gaseous Cr(C6H6)⁻ (sextet, in loosely held pieces, anion of: (benzene)chromium) was studied in B2GP-PLYP-D3(BJ)//ωB97X-D3(BJ), where its electronic energy of the octet relative to the sextet equals 0.88 eV. Si on Y's site next to Si on Y's site in cubic Y2O3 (space group Ia-3) (charge +2, C1 symmetry, local vibrational mode: the highest of 8) was studied in PBEsol at r²SCAN's lattice (remark: its lab check passed, but had no case like this), where its harmonic frequency equals 820 1/cm. BP on WSSe (Se-W-S from the bottom) in AbA Ca stacking (sites labeled bottom to top, uppercase for anions and lowercase for cations, strained to the same lattice parameter) was studied in r²SCAN+rVV10 (remark: not checked against measurements), where its VB edge position at K relative to E_vac on the upper side equals -5.363 eV, its contribution of layer 1 from the bottom to the valence band maximum equals 6 %, its contribution of layer 2 from the bottom to the valence band maximum equals 94 %, its E_CBM at K w.r.t. the vacuum above the top surface equals -4.211 eV, its proportion of the conduction-band-edge state localised in layer 1 from the bottom equals 4 % and its proportion of the conduction-band-edge state localised in layer 2 from the bottom equals 96 %. Within r²SCAN+rVV10 with HSE06 band edges, indium replacing germanium (In_Ge) in triclinic ordered GeSe0.75S0.25 (space group P-1) (ordered alloy, Wyckoff position 2i with 1 S and 2 Se neighbors at an average distance of 2.53 Å) (remark: such peaks were too low in GaN; this method missed its lab check on levels) is found to have a luminescence peak if a centre of charge 0 captures an electron radiatively of 0.74 eV. Within r²SCAN, cleavage fracture on a (111) plane decorated with Os_Rh substitutional defects in cubic Rh (space group Fm-3m) (osmium sheet concentration 4.0/nm², equivalent to 1 in every 4 primitive planar cells, neutral supercell, split at an interlayer distance of 2.19 Å) (remark: not checked against measurements; r2SCAN probably overstates the clean faces' magnetism) is found to have a change in unrelaxed cleavage energy per Os atom with respect to the pristine crystal of 0.49 eV, a σ_max of the rigid traction–separation curve of 37.2 GPa and a change in peak cohesive stress (σ_max − σ_max,pure)/σ_max,pure of 7.8 %. Within B3LYP-D4/C-PCM, the first transition state in the aqueous cleavage of the Si-Si bond of SiH3-SiH3 (a cluster model of silicon) by F⁻ (6 further explicit waters, etchant at 1 mol/L, associative path; at this point: Si-F forms) is found to have a distance between the central Si and the leaving Si of 2.335 angstrom, an imaginary frequency magnitude of 67 1/cm, an internuclear distance of the nascent Si–F bond of 2.355 angstrom and an attack angle relative to the bond to the leaving group of 74 deg. Magnesium replacing hafnium complexed with nitrogen replacing oxygen (Mg_Hf–N_O) in baddeleyite-type HfO2 (charge 0, spin 1/2, on the O site with 3 Hf at a mean 2.08 Å, about C1 symmetry, nucleus: Mg with 6 O at 2.01 to 2.29 Å and 1 N at 2.37 Å, part of the defect, 2.37 Å from the atom with the most spin) was studied in DD-PBE0 on HSE06 geometries (remark: the isotropic part lacks core polarization), where its isotropic hyperfine constant a(²⁵Mg) equals 2.96 MHz and its anisotropic ²⁵Mg hyperfine coupling constant b (A∥ = a + 2b) equals -0.31 MHz. A surface Ga atom (bonded to 3 N, and to N of the adsorbate; level with the adsorbate-free surface's top heavy atom; Ga-N 1.87 to 1.96 Å, Ga-adsorbate N 2.01 Å) beside intact adsorbed Ti(NMe2)4 on clean (10-10) surface of GaN (adsorption density 1.01 nm⁻²) was studied in r²SCAN ΔSCF on r²SCAN+rVV10 geometries (remark: its lab check passed, but had no case like this; partly dissociated, with a bond stretched by over 18%; its calibration, in a metal, may not carry over), where its EB(Ga 2p3/2) (adsorbate-free surface E_vac = 0, calibrated to one experimental line) equals 1121.51 eV. Within rev-vdW-DF2 with HSE06 band edges, titanium at an interstitial site (Ti_i) in cubic ordered Mg0.75Cd0.25Te (space group P-43m) (ordered compound, μi set to the pure elements) (remark: a lower state may be missing; not checked against measurements) is found to have an energy of defect formation with the Fermi level at the gap centre of 1.62 eV and a lowest-formation-energy charge state at midgap of 1 e. Within CCSD(T)//ωB97X-D3(BJ), the gas-phase oxygen atom transfer (OAT) reaction of MoBr4 with N2O forming MoOBr4 and N2 (remark: the same calculation in ωB97M-V missed its lab check on transition metals' reaction enthalpies) is found to have a reaction enthalpy ΔHr (298 K) of -290.6 kJ mol⁻¹. α-PbO2-type TiO2 with 1 C for Ti in 16 formula units (stress-free) was studied in GGA-PBEsol (remark: the same calculation in r2SCAN+rVV10 missed its lab check; these methods wrongly put other TiO2 phases below rutile; the α-PbO2-type cell's phonons weren't tested), where its ΔE_tot w.r.t. the rutile-type phase equals -5.3 meV per formula unit. Technetium replacing zirconium (Tc_Zr) in monoclinic ZrO2 (total magnetic moment 2 μB for q = -1 and 1 μB for q = -2) was studied in HSE (remark: the spin is unsure; such values missed their lab check), where its lattice relaxation energy in charge state -1, starting from the relaxed structure of charge state -2 equals 0.84 eV, its Huang–Rhys S of the final charge state -1 after a vertical transition at the geometry of charge state -2 equals 16, its effective phonon energy at charge -1, -1/-2 configuration coordinate equals 45 meV, its lattice relaxation energy in charge state -2, starting from the relaxed structure of charge state -1 equals 0.75 eV, its Huang–Rhys S of the final charge state -2 after a vertical transition at the geometry of charge state -1 equals 15 and its effective phonon energy at charge -2, -1/-2 configuration coordinate equals 42 meV. the reaction Ti(CH3CH(CH3)O)4* → Ti(CH3CH(CH3)O)3(CH3C(CH3)O)* + H* on Si-terminated C54-TiSi2(111) precovered with 7.7 CH3 per nm² (cell cross-section 1.82 nm^2) was studied in optB88-vdW//rev-vdW-DF2 (remark: the same calculation in rev-vdW-DF2 missed its lab check on clean surfaces' barriers; the surface itself rearranges; a lower path may have been missed), where its saddle-point energy with respect to the gaseous reactant equals 0.98 eV. Within rev-vdW-DF2, Ni(CO)4* → Ni(CO)3* + CO* on CO-precovered (4.3 nm⁻²) Al/Ni-terminated NiAl(110) (cell cross-section 0.94 nm^2) (remark: this method missed its lab check on clean surfaces' barriers; an adsorbed state may be short-lived; it may split as it lands) is found to have a reaction barrier measured from the adsorbed reactant of 0.00 eV. Within HSE06 on r²SCAN geometries, an O atom (bonded to 3 Ga at 1.86 to 1.90 Å) (the highest in coupling of 4 such) in amorphous Ga2O3 (defect-free, quenched sample 7) (remark: such values missed their lab check; a learned potential made the glass) is found to have a C_Q (e²qQ/h) of ¹⁷O of 6.95 MHz. Within r²SCAN, oxygen at an interstitial site (O_i) in orthorhombic Mo2C (space group Pbcn) (most stable site, O next to 4 Mo, host C displaced off the lattice sites, O taken from H2O with release of H2) (remark: not checked against measurements; the lowest interstitial has a host atom off its site, which may take a high barrier to reach; in the undisturbed crystal it would dissolve less, bind to vacancies more strongly and perhaps move faster) is found to have a dissolution energy neglecting zero-point vibrations of 2.01 eV and a ZPE-corrected solution energy of 1.82 eV.